DFT results

Formula & Symmetry & Method & Result \\
\hline
tetragonal intermetallic CaY$_2$Zn$_2$ & P4/mbm, no. 127 & PET-OMAD-S (machine-learned potential) & elastic stiffness c44 24.37 GPa; Poisson's ratio from the Hill-averaged bulk and shear moduli 0.349; aggregate compressional wave velocity V$_P$ 3.785 km/s; aggregate shear-wave velocity V$_S$ 1.821 km/s; Debye temperature from elastic wave velocities 208.9 K \\
tetragonal intermetallic NiAu$_4$Cu$_2$ & I4/mmm, no. 139 & PET-OMat-S (machine-learned potential) & elastic stiffness c44 62.19 GPa; Poisson's ratio from the Hill-averaged bulk and shear moduli 0.371 \\
trigonal intermetallic PtCuAl$_3$ & P3m1, no. 156 & PET-OMAD-S (machine-learned potential) & elastic stiffness c44 58.55 GPa; Poisson's ratio from the Hill-averaged bulk and shear moduli 0.280; aggregate compressional wave velocity V$_P$ 5.240 km/s; aggregate shear-wave velocity V$_S$ 2.899 km/s; Debye temperature from elastic wave velocities 387.3 K \\
SrMoF6 & I4/m & SevenNet-0 (machine-learned potential) & elastic stiffness c44 4.13 GPa; Poisson's ratio from the Hill-averaged bulk and shear moduli 0.281 \\
trigonal LaAuPH & P3m1, no. 156 & DFT (PBEsol) & elastic stiffness c44 60.26 GPa; Poisson's ratio from the Hill-averaged bulk and shear moduli 0.261; aggregate compressional wave velocity V$_P$ 4.317 km/s; aggregate shear-wave velocity V$_S$ 2.454 km/s; Debye temperature from elastic wave velocities 315.6 K \\
hexagonal tantalum selenide (Ta$_3$Se$_4$) & P6$_3$/m, no. 176 & PET-OMat-S (machine-learned potential) & elastic stiffness c44 59.81 GPa; Poisson's ratio from the Hill-averaged bulk and shear moduli 0.255; aggregate compressional wave velocity V$_P$ 3.800 km/s; aggregate shear-wave velocity V$_S$ 2.178 km/s; Debye temperature from elastic wave velocities 257.1 K \\
Sc2ZrPd3 & P4/mmm & PET-OMAD-S (machine-learned potential) & elastic stiffness c44 46.94 GPa; Poisson's ratio from the Hill-averaged bulk and shear moduli 0.389; aggregate compressional wave velocity V$_P$ 4.452 km/s; aggregate shear-wave velocity V$_S$ 1.898 km/s; Debye temperature from elastic wave velocities 245.7 K \\
tetragonal titanium tungsten chromium nitride (TiWCr$_2$N$_2$) & P4mm, no. 99 & PET-OMat-S (machine-learned potential) & elastic stiffness c44 119.5 GPa; Poisson's ratio from the Hill-averaged bulk and shear moduli 0.279; aggregate compressional wave velocity V$_P$ 7.181 km/s; aggregate shear-wave velocity V$_S$ 3.976 km/s; Debye temperature from elastic wave velocities 600.8 K \\
Ga7AlP4As4 & R3m & PET-OMat-S (machine-learned potential) & elastic stiffness c44 38.09 GPa; Poisson's ratio from the Hill-averaged bulk and shear moduli 0.237; hardness (Vickers, empirical estimate) 6.444 GPa \\
trigonal BaBePH & P3m1, no. 156 & r2SCAN meta-GGA & elastic stiffness c44 53.42 GPa; Poisson's ratio from the Hill-averaged bulk and shear moduli 0.204; aggregate compressional wave velocity V$_P$ 5.364 km/s; aggregate shear-wave velocity V$_S$ 3.272 km/s; Debye temperature from elastic wave velocities 415.2 K \\
rhombohedral Cd$_4$SnS$_4$Se & R3m, no. 160 & PET-OMat-S (machine-learned potential) & elastic stiffness c44 29.72 GPa; Poisson's ratio from the Hill-averaged bulk and shear moduli 0.299; aggregate compressional wave velocity V$_P$ 4.156 km/s; aggregate shear-wave velocity V$_S$ 2.227 km/s; Debye temperature from elastic wave velocities 263.4 K \\
SrAuZn2Sn & I4mm & PET-OMat-S (machine-learned potential) & elastic stiffness c44 15.25 GPa; Poisson's ratio from the Hill-averaged bulk and shear moduli 0.376 \\